DFT results

AlN(0001), with NH2 on three in four of the top Al atoms and NH3 on the rest, reaction N-H* + MoO2Cl2 → N-MoOCl2(OH)*, 1.00 nm² cell
functional: HSE06-D3(BJ)//r2SCAN+rVV10
remark: r2SCAN+rVV10 missed its lab check on barriers; a higher saddle may lie on the way; includes a surface proton's move; other bonds change too; the polar slab has an unscreened field
Ea from the adsorbed state: 0.51 eV

ZnInGaO4 (zinc indium gallium oxide) [R3m], Na_Ga center, ordered structure, -2 charge state, defect concentration 1×10²⁰ cm⁻³, electron-phonon scattering neglected
functional: r2SCAN + T-matrix and Boltzmann transport
remark: this method missed its lab check on dopants that give free carriers; the defect's scattering is probably a little low; the real, disordered material conducts heat much less well
average rate of phonon scattering by defects at 0.5 THz: 0.026 ns⁻¹
average rate of phonon scattering by defects at 1 THz: 0.38 ns⁻¹
average rate of phonon scattering by defects at 1.5 THz: 1.9 ns⁻¹
average rate of phonon scattering by defects at 2 THz: 11 ns⁻¹
average rate of phonon scattering by defects at 3 THz: 47 ns⁻¹
average rate of phonon scattering by defects at 4 THz: 44 ns⁻¹

the reaction SiH3* → SiH2* + H* on Ni-terminated δ-Ni2Si(100) (axes b < a < c)
functional: harmonic transition-state theory on optB88-vdW//rev-vdW-DF2
remark: the same calculation in rev-vdW-DF2 missed its lab check on barriers
log10 of the forward rate coefficient in s⁻¹ at 200 °C: 9.6
log10 of the forward rate coefficient in s⁻¹ at 300 °C: 10.3
log10 of the forward rate coefficient in s⁻¹ at 400 °C: 10.8
common logarithm of the rate constant of the back reaction in s⁻¹ per site, at 300 °C and unit coverages: 12.9

α-cristobalite SiO2(101) with a single-silanol density of 4.9 nm⁻², reaction O-AlMe(OiPr)* + NH2 → O-Al(OiPr)(CH2)* + NH3 (hydrogen abstraction by a radical; following O-H* + AlMe2(OiPr) → O-AlMe(OiPr)* + CH4; the grafted Al is bonded to one O and one OH of the surface), simulation box cross-sectional area: 1.63 nm2
functional: rev-vdW-DF2//r2SCAN+rVV10
remark: not checked against measurements; a lower path may exist; depends by tenths of an eV on whether the radical is hydrogen-bonded; depends on whether the radical takes a hydrogen bond
Ea (from the adsorbed state): 0.07 eV
saddle-point energy relative to the reactant asymptote: -0.01 eV
Ea,rev (from adsorbed products): 1.05 eV
overall barrier Eb (biggest climb from any state to a downstream state, up to and including desorption): 0.68 eV

Mn_6 on monolayer h-BN, lowest-energy structure found, unreacted with the surface
functional: rev-vdW-DF2
remark: the same calculation in r2SCAN+rVV10 missed its lab check; a cluster changed between flat and heaped in this method
energy gain per atom on clustering of isolated adatoms (positive if clustering is favorable): 1.54 eV
detachment energy of one atom to an isolated adatom: 2.58 eV
average binding energy per atom of the supported cluster, free-atom reference (positive = bound): 1.70 eV
ΔE of fission into supported clusters of size 4 and 2: 4.69 eV
ΔE of fission into supported clusters of size 3 and 3: 5.16 eV

gaseous hafnium tetraiodide (HfI4), Hf atom (bonded to 4 I), isolated molecule
functional: RPBE ΔSCF on r2SCAN+rVV10 geometries
remark: its lab check passed, but lacked some of these elements; less sure for a transition metal in a compound
Hf 4f7/2 binding energy shift relative to Hf bonded to 4 Cl in gas-phase HfCl4: -1.00 eV

Al,Ga-codoped polar orthorhombic (Pca2_1) ZrO2 with Al on 3.12% and Ga on 3.12% of the cation sites and compensating vacancies on 1.56% of the O sites, no applied stress, random alloy modelled by one Zr30AlGaO63 SQS, single-domain, axis convention: 1 the longest axis, 3 parallel to P on the fluorite-referenced branch
functional: HSE
remark: not checked against measurements
piezoelectric stress constant e31: -1.57 C m⁻²
piezoelectric stress constant e32: -1.73 C m⁻²
piezoelectric stress constant e15: -0.25 C m⁻²
piezoelectric stress constant e24: 0.97 C m⁻²

a shorted capacitor of polar (Pca21) Hf0.5Zr0.5O2 (001) between Mo(110) electrodes, 8 cation planes thick, ordered alloy, bcc Mo strained to fit the film, abrupt single-domain model, polarization counted from cubic fluorite, with 1/2 O removed for each outermost cation at its top interface, polarized away from the top interface, planes counted from the interface that the polarization points away from
functional: r2SCAN+rVV10
remark: not checked against measurements
out-of-plane polar displacement of cations relative to anions in cation layer 2: 0.28 Å
out-of-plane polar displacement of cations relative to anions in cation layer 3: 0.29 Å
out-of-plane polar displacement of cations relative to anions in cation layer 4: 0.29 Å
out-of-plane polar displacement of cations relative to anions in cation layer 5: 0.29 Å
out-of-plane polar displacement of cations relative to anions in cation layer 6: 0.30 Å
out-of-plane polar displacement of cations relative to anions in cation layer 7: 0.29 Å

the gas-phase ion-pair formation e⁻ + BMe2(OEt) → BMe(OEt)⁺ + CH3⁻ + e⁻
functional: PBE0-D3(BJ)//ωB97X-D3(BJ)
remark: not checked against measurements
thermochemical threshold Eth(0 K): 9.95 eV

bare Ru(0001) slab, H2 adsorbed on a full inhibitor layer of methanesulfonic acid (bound by MeSO3H → CH3SO3* + ½ H2; 5.7 per nm²), 10 Pa gas pressure, 1.57 nm² cell
functional: transition-state theory on rev-vdW-DF2//r2SCAN+rVV10
remark: r2SCAN+rVV10 missed its lab check on layers' densities and losses; the reference surface relaxed to a lower form
base-10 logarithm of the equilibrium fractional coverage of the intact adsorbate at 250 °C, without reactions: -4.7

gaseous TaHCl⁺, cation of: chlorohydridotantalum
functional: ωB97M-V//ωB97X-D3(BJ)
multiplicity of the most stable spin state: 3

free-standing (112) slab of tetragonal (P42/nmc) ZrO2 with 8 cation layers, indexed with a = 3.6 Å, b = 3.6 Å, c = 5.2 Å, coverage of 3 HCl per 37 Å² on each surface
functional: r2SCAN on r2SCAN+rVV10 geometries
remark: not checked against measurements
total energy of the corresponding bulk phase relative to the bulk m-phase (P21/c): 79.8 meV per cation